{"compound": "(111) In2 Pd1 surface", "space_group": "Fm-3m", "method": "r2SCAN+rVV10", "surface energy [J m⁻²]": 1.02}
{"compound": "Ba2 Mn1 O3", "space_group": "C2/c", "method": "r2SCAN+U", "magnetic moment per atom [Bohr magnetons per atom]": 0.00}
{"compound": "Ca1 O8 Zn7", "space_group": "P3m1", "method": "DFT-HSE06", "formation energy from the elements [eV/atom]": -1.69}
{"compound": "zinc-blende MgSe", "space_group": "F-43m", "method": "the study of doping limits (r2SCAN, against HSE06's band edges)", "E_C − E_F at the n-type doping limit [eV]": -0.75, "p-type Fermi level limit above E_v [eV]": 0.38, "max(n-type doping limit below CBM, p-type doping limit above VBM) [eV]": 0.38}
{"compound": "N1 Ni2 Ti6", "space_group": "C2/m", "method": "DFT-r2SCAN", "magnetic moment per atom [Bohr magnetons per atom]": 0.00}
{"compound": "Ti6Ga2O", "space_group": "Fm-3m", "system": "(311) surface", "method": "DFT-r2SCAN", "surface energy [J m⁻²]": 2.21}
{"compound": "(110) Pd1 Pt31 S32 surface", "space_group": "Immm", "method": "DFT-r2SCAN", "remark": "may be polar", "surface energy [J m⁻²]": 1.14}
{"compound": "I1 Mo1 S1", "space_group": "F-43m", "system": "neutral Mo monovacancy, Mo-rich", "method": "r2SCAN+rVV10", "formation energy E_f [eV]": 2.18}
{"compound": "Bi7 In1 O72 V24", "space_group": "C2", "method": "DFT-HSE06", "computed energy gap including spin-orbit interaction [eV]": 3.80}
{"compound": "(102) Al1 Fe3 Si2 surface", "space_group": "P4/mmm", "system": "no spin", "method": "DFT-PBEsol", "E_vac − E_F [eV]": 4.60}
{"compound": "Ti4Sb3", "space_group": "I-43d", "system": "(110) surface", "method": "DFT-r2SCAN", "surface energy [J m⁻²]": 1.17}
{"compound": "(01-18) Al2 Mg2 Ni7 Pr1 surface", "space_group": "R-3m", "system": "no spin", "method": "DFT-r2SCAN", "surface energy [J m⁻²]": 1.60}
{"compound": "(211) Re1 W3 surface", "space_group": "Fm-3m", "method": "DFT-r2SCAN", "surface energy [J m⁻²]": 3.50}
{"compound": "As1 Ca1 Cu1", "space_group": "P6_3/mmc", "method": "DFT-r2SCAN", "remark": "−0.59 eV on another face", "r²SCAN adsorption energy of H [eV]": -0.88}
{"compound": "Cu3 Mn1", "space_group": "Pm-3m", "method": "DFT-r2SCAN", "computed energy gap [eV]": 0.00}
{"compound": "(0001) As1 Te2 Ti2 surface", "space_group": "R-3m", "method": "r2SCAN+D4", "surface energy [J m⁻²]": 0.15}
{"compound": "Ba4 Ge1 O1", "space_group": "C2/c", "method": "DFT-r2SCAN", "incompressibility [GPa]": 13}
{"compound": "Mn2ZnN", "space_group": "P21/m", "method": "DFT-r2SCAN", "average volume per atom [Å3/atom]": 11.8}
{"compound": "TlIn7Te4Se16", "space_group": "I-4", "method": "DD-r2SCANH with spin-orbit coupling", "computed energy gap [eV]": 1.87}
{"compound": "Cd1 Te1 Y2", "space_group": "Cmcm", "method": "DFT-r2SCAN", "mass density [g/cc]": 6.13, "energy relative to the most stable decomposition products [meV per atom]": 13, "cohesive energy (E_coh) [eV/atom]": 3.86, "density of states at the Fermi energy [per eV per atom]": 0.61}
{"compound": "(001) D8m pentamolybdenum trisilicide surface", "method": "BEEF-vdW, on RPBE's structures", "E_ads of CO (BEEF-vdW) [eV]": -1.82}
{"compound": "Cd2 In2 O5", "space_group": "R3m", "method": "DFT-HSE06", "n-type Fermi surface complexity factor N_v*K* from HSE06": 1, "effective mass m* of electrons along the axis of smallest mass from the HSE06 hybrid functional [m₀]": 0.20, "maximum eigenvalue of the electron effective mass tensor at the HSE06 level [m₀]": 0.21, "minimum vertical separation between the two lowest conduction bands near the CBM (HSE06) [eV]": 1.98, "assured n-type complexity factor calculated with the HSE06 hybrid functional": 1, "assured electron DOS mass m_de calculated with the HSE06 hybrid functional [m₀]": 0.20}
{"compound": "Fe5Al3", "space_group": "Im-3m", "method": "DFT-r2SCAN", "mass density [g/cc]": 5.99, "energy relative to the most stable decomposition products [meV per atom]": 101, "cohesive energy (E_coh) [eV/atom]": 4.39, "density of states at the Fermi energy [per eV per atom]": 0.78}
{"compound": "As16 In15 Pd1", "space_group": "I-42m", "method": "r2SCAN+rVV10", "magnetic moment per atom [Bohr magnetons per atom]": 0.00}
{"compound": "Pr2CoAl4Si2", "space_group": "I4/mmm", "system": "compare: mixture", "method": "DFT-PBEsol", "remark": "4f levels left out", "GGA-PBEsol bandgap E_g [eV]": 0.00}
{"compound": "(001) Hf1 Ni1 Si2 surface", "space_group": "P4/nmm", "system": "no spin", "method": "DFT-r2SCAN", "E_vac − E_F [eV]": 5.05}
{"compound": "PbBe35(CN2)36", "space_group": "I-42m", "method": "DFT-r2SCAN", "mass density [g/cc]": 2.34, "energy relative to the most stable decomposition products [meV per atom]": 67, "cohesive energy (E_coh) [eV/atom]": 5.74}
{"compound": "(11-20) Ag3 Li3 Sn2 surface", "space_group": "R3m", "method": "DFT-r2SCAN", "E_vac − E_F [eV]": 4.09}
{"compound": "(001) Fe4 Ge4 Sc3 surface", "space_group": "Immm", "method": "RPBE", "RPBE-calculated oxygen adsorption energy ΔE_O* [eV]": -2.27, "RPBE-calculated carbon adsorption energy ΔE_C* [eV]": 1.48, "RPBE adsorption energy of C relative to that of O [eV]": 3.75}
{"compound": "Mg2 N2 Sr1", "space_group": "P-3m1", "method": "DFT-r2SCAN", "mass density [g/cc]": 3.80, "energy relative to the most stable decomposition products [meV per atom]": -30, "cohesive energy (E_coh) [eV/atom]": 3.83}
{"compound": "Tl3AsSe3", "space_group": "R3m", "method": "evGW0", "computed energy gap [eV]": 1.40, "experimental value": "band gap = 1.3 eV"}
{"compound": "Cu2SiS3", "space_group": "Cmc21", "system": "gap: HSE06, wavelength: 589, thickness: 500", "method": "r2SCAN with independent particles and HSE06's gap", "spread of the absorption onset energy E_onset between polarisations [eV]": 0.34, "optical absorption coefficient α at 589 nm [per μm]": 0.00, "theoretical maximum solar cell efficiency for a film 500 nm thick [%]": 4.8, "high-frequency dielectric constant ε_∞ in the independent-particle approximation": 7.00}